{"compound": "scandium molybdenum fluoride ScMoF6", "space_group": "Fm-3m, cubic", "system": "(100)-oriented surface, outermost layer half a layer of F, subsurface ScMoF4 and 2 F", "method": "r²SCAN+U", "ESS − EV (filled surface states) [eV]": 0.86, "mean in-plane tensile surface stress [N/m]": 0.5}
{"compound": "manganese(II) chromate (110) surface", "space_group": "Cmcm, orthorhombic", "system": "outermost layer O, subsurface Cr and 2 O", "method": "r²SCAN+U", "ESS − EV (filled surface states) [eV]": 0.42, "mean in-plane tensile surface stress [N/m]": 0.3}
{"compound": "LiYSiO4 (12-1) surface", "space_group": "P2_1/c, monoclinic", "system": "outermost layer Li, subsurface O, O, 2 O, 2 O, O, O and LiY2Si2", "method": "r2SCAN", "ESS − EV (filled surface states) [eV]": 0.49, "empty surface state depth below EC [eV]": 0.40, "mean in-plane tensile surface stress [N/m]": 0.9}
{"compound": "magnesium vanadium oxide Mg2V3O8", "space_group": "C2/m, monoclinic", "system": "(110)-oriented surface, outermost layer O, subsurface O and MgV", "method": "r²SCAN+U", "ESS − EV (filled surface states) [eV]": 0.36, "mean in-plane tensile surface stress [N/m]": 1.5}